- hafnium niobium germanide HfNb2Ge, (001)-cut slab, roughly 8 angstroms thick, using the ordered phase's crystallographic axes, outermost niobium atoms replaced by zirconium: HSE12s density of electronic states g(E) within roughly 0.2 eV on either side of the Fermi level 0.839 states/eV per atom
- Ba2GeO2S2(010) surface in P21/m, No. 11, 9.2 Å thick: N12 E_vac − E_VBM 5.48 eV
- Co3Pt2Ni4 intermetallic in C2/m, No. 12, (110) face, 9.7 Å thick: r²SCAN (remark: doubtful: it includes the strain energy of another functional's geometry) specific surface energy 2.39 J/m2
- C49 TiSi2(110) surface in Cmcm, No. 63, 6.8 Å thick: HSE12s work function 3.28 eV; vs experimental value: TiSi2 (Fddd): work function 4 eV (approximate mid-value of reported values)